A neutral vacant phosphorus site (Va_P) in wurtzite aluminum monophosphide (#186) (36-atom simulation cell, P-rich chemical potentials) was studied in LDA (remark: doubtful: it includes the strain energy of another functional's geometry), where its formation energy equals 4.2 eV.
Within LAK, a neutral vacant oxygen site (Va_O) in Ca4PSbO (#107) (35-atom cell, chemical potentials of the pure elements) (remark: doubtful: it includes the strain energy of another functional's geometry) is found to have a formation energy of 7.0 eV.
A neutral Sb vacancy (site 3 of 3) in a sheet of ScSb3Se2Te4 (20-atom cell, from the pure elements) was studied in PBE (remark: doubtful: the cell, or its vacuum, may be too small for this result), where its formation energy equals 1.4 eV.
Within r²SCAN+rVV10, a neutral O vacancy (next to 1 Ti and 1 Zr) in Pb2ZrTiO6 (Cm) (30-atom cell, from the pure elements) (remark: doubtful: it includes the strain energy of another functional's geometry) is found to have a formation energy of 5.5 eV.
Within PBE, a neutral vacant hafnium site (Va_Hf) in ordered Hf0.5Ti0.5O2 (#11) (24-atom cell, chemical potentials of the pure elements) (remark: doubtful: the cells may be in different spin or electronic states, so their differences needn't come from the stated change) is found to have a formation energy of 15.5 eV.
Within r²SCAN, a neutral Pt interstitial in KPt2S3 (R-3m) (24-atom cell, from the pure elements) is found to have a formation energy of 0.9 eV.
A neutral Ti vacancy in rock-salt TiN (Fm-3m) (32-atom cell, Ti-rich) was studied in PBEsol, where its formation energy equals 3.9 eV.
In experiments on Au (Fm-3m), the vacancy formation energy is 0.95 eV (monovacancy). Within WC, a neutral single vacancy (Va_Au) in Au (gold) (27-atom cell, chemical potentials of the pure elements) (remark: doubtful: it includes the strain energy of another functional's geometry) is found to have a formation energy of 1.4 eV.